DFT results

Task: estimate the DD-PBE0 on HSE06 geometries result for Cu at the Si position in 3C-silicon carbide (3C polytype, charge 0, spin 3/2, about Td symmetry, nucleus: Si with 4 C at 1.86 to 1.89 Å, 3.09 Å from the atom with the most spin, mean of 12 alike) (remark: the isotropic part lacks core polarization).
Answer: ²⁹Si isotropic hyperfine coupling constant 3.92 MHz and silicon-29 dipolar hyperfine coupling constant (A∥ − A_iso)/2 -0.49 MHz

Task: estimate the r2SCAN on HSE06 geometries result for the Mg–Li complex (Mg_Si–Li_i) in low quartz (silica) (charge +1, spin 1, about C2 symmetry, nucleus: Si with 4 O at 1.59 to 1.68 Å, 1.68 Å from the atom with the most spin, mean of 2 alike) (remark: the ground state is unsure; the isotropic part lacks core polarization).
Answer: ²⁹Si isotropic hyperfine coupling constant 17.0 MHz and silicon-29 dipolar hyperfine coupling constant (A∥ − A_iso)/2 -0.33 MHz

Task: estimate the HSE result for Cr on Si's site in zinc-blende SiGe (F-43m) (an ordered alloy, charge 0, spin 1, about Td symmetry, nucleus: Si with 4 Ge at 2.40 Å, 5.53 Å from the atom with the most spin, mean of 6 alike) (remark: may be spin-contaminated; the isotropic part lacks core polarization).
Answer: ²⁹Si isotropic hyperfine coupling constant -0.24 MHz and silicon-29 dipolar hyperfine coupling constant (A∥ − A_iso)/2 -0.15 MHz

Task: estimate the PBEsol on HSE06 geometries result for substitutional Be in diamond cubic silicon (Fd-3m) (charge -1, spin 1/2, about Cs symmetry, nucleus: Si with 1 Be at 2.21 Å and 3 Si at 2.35 to 2.38 Å, 3.64 Å from the atom with the most spin, mean of 2 alike) (remark: probably depends on the cell's size; the isotropic part lacks core polarization).
Answer: ²⁹Si isotropic hyperfine coupling constant -6.50 MHz and silicon-29 dipolar hyperfine coupling constant (A∥ − A_iso)/2 -2.89 MHz